Computed values

According to DFT-r2SCAN, a (100)-oriented surface of Ag2MgGeTe4 (I-42m) (15.8 Å thin film) has a γ_surf of 0.5 J m-2.
At the HISS level, the (100) surface of PtCu2Al (I-4m2) (7.5 Å film) (remark: doubtful: it includes the strain energy of another functional's geometry) shows a γ_surf of 1.7 J m-2.
According to BEEF-vdW, the (100) surface of Fr2RbNbTe4 (I-42m) (18.4 Å film) (remark: doubtful: it includes the strain energy of another functional's geometry) has a γ_surf of 0.1 J m-2.
According to DFT-r2SCAN, the (11-20) surface of In5N2As2Sb (R3m) (6.0 Å film) has a γ_surf of 0.4 J m-2.
According to DFT-r2SCAN, a (100)-oriented surface of ordered Cd0.6Hg0.4S (Imm2) (8.3 Å thin film) has a γ_surf of 0.4 J m-2.
At the PET-OMAD-S (machine-learned potential) level, the (100) surface of InSb (P42/mnm) (11.9 Å film) shows a γ_surf of 0.3 J m-2.
According to DFT-r2SCAN, the (100) surface of Rh6CoPt2 (C2/m) (21.6 Å film) has a γ_surf of 2.6 J m-2.
According to EAM (force field), the (001) surface of Co3PtNi2 (I41/amd) (5.3 Å film) has a γ_surf of 2.0 J m-2.
At the DFT-PBEsol level, a (100)-oriented surface of Cu7Pd3 (C2/m) (6.4 Å thin film) shows a γ_surf of 2.0 J m-2.
At the DFT-PBEsol level, the (110) surface of Fe2Co (I4/mmm) (7.9 Å film) shows a γ_surf of 2.8 J m-2.
According to MACE-MPA-0+D3(BJ) (machine-learned potential), the (110) surface of Ba2HoNbO6 (Fm-3m) (11.9 Å film) has a γ_surf of 1.6 J m-2.
According to PET-OMat-S (machine-learned potential), a (100)-oriented surface of MoTi3C4 (I4/mmm) (4.3 Å thin film) has a γ_surf of 1.6 J m-2.
At the DFT-HSE06 level, a (001)-oriented surface of ScYN2 (I41/amd) (11.6 Å thin film) shows a γ_surf of 1.1 J m-2.
According to DFT-r2SCAN, a (001)-oriented surface of FeV11 (Immm) (18.6 Å thin film) has a γ_surf of 2.8 J m-2.
According to PET-MAD-S 1.6 (machine-learned potential), the (100) surface of Nb5V (C2/m) (9.7 Å film) has a γ_surf of 2.4 J m-2.
At the DFT-HSE06 level, a (010)-oriented surface of Ga2Pd6Sc (C2/m) (4.5 Å thin film) (remark: doubtful: it includes the strain energy of another functional's geometry) shows a γ_surf of 1.1 J m-2.
At the DFT-HSE06 level, a (101)-oriented surface of CoMgB (P4/nmm) (11.9 Å thin film) (remark: doubtful: it includes the strain energy of another functional's geometry) shows a γ_surf of 2.1 J m-2.
According to DFT-PBEsol, the (11-20) surface of KTiS2 (R3m) (7.1 Å film) has a γ_surf of 0.4 J m-2.
At the MACE-MPA-0 (machine-learned potential) level, a (001)-oriented surface of In2IrSr (Cmcm) (12.1 Å thin film) shows a γ_surf of 0.8 J m-2.
According to DFT-r2SCAN, a (001)-oriented surface of VNaF4 (P21/c) (11.0 Å thin film) has a γ_surf of 0.6 J m-2.
According to DFT-PBEsol, a (100)-oriented surface of BiMgCs (P4/nmm) (12.5 Å thin film) has a γ_surf of 0.4 J m-2.
According to r2SCAN+SOC, a (001)-oriented surface of Ti2Ge (I4/mmm) (14.3 Å thin film) has a γ_surf of 1.6 J m-2.
According to LAK, a (001)-oriented surface of RuMo2Te4 (P-1) (14.1 Å thin film) (remark: doubtful: it includes the strain energy of another functional's geometry) has a γ_surf of 0.2 J m-2.
At the MACE-MPA-0 (machine-learned potential) level, a (100)-oriented surface of SnIn2Au4Sb (I4/mmm) (11.2 Å thin film) shows a γ_surf of 0.3 J m-2.
According to PET-MAD-S 1.6 (machine-learned potential), the (10-10) surface of AuCu5 (P-62m) (11.7 Å film) has a γ_surf of 1.7 J m-2.
At the EAM (force field) level, a (110)-oriented surface of Al5Ti4 (I4/mmm) (18.3 Å thin film) shows a γ_surf of 1.3 J m-2.
At the DFT-PBEsol level, a (10-10)-oriented surface of Ni4Zr3Si2 (P-62m) (10.9 Å thin film) shows a γ_surf of 2.4 J m-2.
According to DFT-PBEsol, a (10-11)-oriented surface of In4Sr2Ba3 (P-3m1) (13.8 Å thin film) has a γ_surf of 0.6 J m-2.
At the DFT-r2SCAN level, a (10-10)-oriented surface of Ni2Nb (P63/mmc) (4.1 Å thin film) shows a γ_surf of 2.4 J m-2.
According to r2SCAN+SOC, the (11-20) surface of RuCu2Al6 (P-3m1) (8.1 Å film) (remark: doubtful: it includes the strain energy of another functional's geometry) has a γ_surf of 1.5 J m-2.
At the r2SCAN+SOC level, a (110)-oriented surface of Pd2ScLa (P4/mmm) (7.2 Å thin film) shows a γ_surf of 0.9 J m-2.
According to r2SCAN+SOC, a (110)-oriented surface of IrAsTe (P21/c) (13.1 Å thin film) (remark: doubtful: it includes the strain energy of another functional's geometry) has a γ_surf of 1.5 J m-2.